Simulation summary

- triclinic Cs₃KTl₄O₄ (P1): DFT-PBEsol formation energy -0.98 eV per atom
- monoclinic TaW₆ (001) (C2/m), 7.0 Å thick layer: DFT-r2SCAN (remark: doubtful: it includes the strain energy of another functional's geometry) surface energy 4.07 J/m²
- tetragonal TlSbO₂ (P4mm), substitutional zinc on the thallium site, (001) biaxial strain ε_∥ = -2.25% (ordered-cell indexing), 25% Zn: DFT (LDA) (remark: doubtful: the moment doesn't fit the electron count, so bands are partly filled on this k-mesh) theoretical widest gap near the Fermi level 0.752 eV, theoretical gap between filled and empty levels 0.000 eV
- rock-salt NbC (Fm-3m), (001) surface, 17.9 Å film: DFT-PBE mean distance to the nearest neighbour 2.203 Å, distance between the film's outermost nuclei 15.82 Å, shortest distance between two atoms 2.095 Å